DFT results

r2SCAN+rVV10 run on amorphous SiO2 with 1.4 free OH per nm², etch step (*O)3Si(OH) + HF(g) + NH3(g) → (*O)2SiF(OH) + *OH + NH3(g) (HF breaking the Si-O back bond, with NH3 as the proton's relay), at the Si that starts bonded to O at 1.62, O at 1.64, O at 1.64 and O at 1.66 Å, whose 1.66 Å bond breaks, 1.45 nm² cell (remark: one patch of a glass that a learned potential made; one site of one small amorphous model; the surface is metastable, as it has a lower form) finished: vacuum-aligned HOMO level of the starting slab = -8.00 eV, slab LUMO energy vs. vacuum before the reaction step = -2.22 eV, top of the slab's occupied states relative to vacuum at the end of the step, with any evolved gas removed = -7.65 eV, slab LUMO energy vs. vacuum after reaction, with any gas-phase product removed = -1.65 eV